HSE06 hybrid DFT gives AlGa3N2P2 (11-20) in #160 (5.3 Å thick) an electron affinity of 4.18 eV.